First-principles data

cubic Mo₂Ni (space group Fm3̄m) / PET-OMat-S (machine-learned potential) / formation enthalpy: 0.67 eV per atom
orthorhombic Al₂ScYN₄ (space group Pmm2) / PET-OMAD-S (machine-learned potential) / formation enthalpy: -1.50 eV per atom
trigonal SnMgN₂ (space group P3m1) / DFT (r2SCAN) / formation enthalpy: -0.43 eV per atom
tetragonal Sn₂LaCsO₆ (space group I4̄2m) / SevenNet-l3i5 (machine-learned potential) / formation enthalpy: -1.94 eV per atom
trigonal Ga₂CS (space group P3m1) / DFT-PBE / formation enthalpy: -0.03 eV per atom
cubic Co₇Ti₄Ge₆ (space group Im3̄m) / DFT (r2SCAN) (remark: doubtful: it includes the strain energy of another functional's geometry) / formation enthalpy: -0.45 eV per atom
tetragonal Cd₃SeTe₂ (space group I4̄m2) / DFT (LDA) / formation enthalpy: -0.41 eV per atom
YLuO3 (space group R-3c) / DFT-PBE (remark: doubtful: it includes the strain energy of another functional's geometry) / formation enthalpy: -3.38 eV per atom
tetragonal Na₂FBr (space group P4/mmm) / PET-MAD-S 1.6 (machine-learned potential) / formation enthalpy: -2.21 eV per atom
rhombohedral NbKSe₃ (space group R3m) / MS2 / formation enthalpy: -0.81 eV per atom
GaAlAs2 (space group P2/m) / PET-OMat-S (machine-learned potential) / formation enthalpy: -0.22 eV per atom
trigonal Zn₂HgCdS₄ (space group P3m1) / DFT-PBE / formation enthalpy: -0.56 eV per atom
orthorhombic NbZr₃N₄ (space group Cmmm) / optB88-vdW (remark: doubtful: it includes the strain energy of another functional's geometry) / formation enthalpy: -1.76 eV per atom
V2Fe8Co13B6 (space group Fm-3m) / DFT-PBE / formation enthalpy: -0.22 eV per atom
rhombohedral Sb₂Ga₂PAs₃ (space group R3m) / SevenNet-0 (machine-learned potential) / formation enthalpy: -0.08 eV per atom
ZnSnN2 (space group R3m) / PET-MAD-S 1.6 (machine-learned potential) / formation enthalpy: -0.02 eV per atom